AlBeF5 (Pnma) was studied in HSE06, where its calculated band-gap energy equals 10.65 eV.
Within HSE06, Na3H5Se4O16 (P-1) is found to have a calculated band-gap energy of 5.89 eV.
VMn4N5 (P4/nmm) was studied in HSE06, where its calculated band-gap energy equals 0.00 eV.
AgCuSiS3 (Cc) was studied in HSE06, where its calculated band-gap energy equals 2.61 eV.
Within r2SCAN+rVV10, Sn3Mg2Se7S (P213) is found to have a calculated band-gap energy of 0.94 eV.
Within HSE06, Ba2AgHfAsO3 (P4/nmm) is found to have a calculated band-gap energy of 0.41 eV.
Ag31TlO16N16S8 (P1) was studied in r2SCANh, where its calculated band-gap energy equals 1.74 eV.
Within HSE06, ZnLi2SiTe4 (I-4) is found to have a calculated band-gap energy of 2.35 eV.
Hf5BN3 (P3m1) was studied in r2SCAN, where its calculated band-gap energy equals 0.00 eV.
WB6O12 (R-3) was studied in an optimally tuned hybrid with spin-orbit coupling, where its calculated band-gap energy equals 6.45 eV.
Within HSEsol, NiRhCu2ZnAl3 (R3m) is found to have a calculated band-gap energy of 0.00 eV.
Mg3Ge2O5(OH)4 (P31m) was studied in HSE06, where its calculated band-gap energy equals 4.82 eV.
Within HSE06, NiNaRbAs2 (Cmcm) is found to have a calculated band-gap energy of 1.51 eV.
Within HSE06, CsYH4 (P4/mbm) is found to have a calculated band-gap energy of 2.58 eV.
Ti8C3N4 (P1) was studied in r2SCAN, where its calculated band-gap energy equals 0.00 eV.
Cu2NiSiTe4 (I-42m) was studied in HSE06, where its calculated band-gap energy equals 0.00 eV.
Within HSE06, Rb3Ca2Cl7 (I4/mmm) is found to have a calculated band-gap energy of 6.33 eV.
Within r2SCAN, Ta2O5 (Pnma) is found to have a calculated band-gap energy of 3.57 eV. In the lab, Ta2O5 (phase not stated) shows a band gap of 4.2 eV (300 K).
Within r2SCAN, Zr4AlPb2N2 (P63/mmc) is found to have a calculated band-gap energy of 0.00 eV.
Within r2SCAN, Ni16Fe6Si7 (Fm-3m) is found to have a calculated band-gap energy of 0.00 eV.
Within HSE06, orthorhombic WO2 (Pnma) is found to have a calculated band-gap energy of 1.53 eV.
Within HSE06, Sm4H4O21Se4 (P1) (remark: 4f levels left out) is found to have a calculated band-gap energy of 4.46 eV.
Hf4Cu3Bi (Cmcm) (no spin) was studied in r2SCAN, where its calculated band-gap energy equals 0.00 eV.
Li5GaGe2O8 (P21) was studied in an optimally tuned hybrid with spin-orbit coupling, where its calculated band-gap energy equals 6.68 eV.